With DFT (r2SCAN), we obtain for TmRuSi (Pnma) a bulk modulus of 148 GPa.
With r2SCAN+U+rVV10, we obtain for Mn2(TeO3)Br2 (P21/m) a mean electron mass of 1.80 electron masses.
Calculations on Mn$_4$PuS$_8$ (R$\bar{3}$m) with DFT (r2SCAN) yield a magnetisation of 0.83 T and a spin polarisation at Fermi level of 100 %.
Calculations on GaCr$_5$Se$_8$ (F$\bar{4}$3m) with DFT (r2SCAN) yield a bulk modulus of 76 GPa.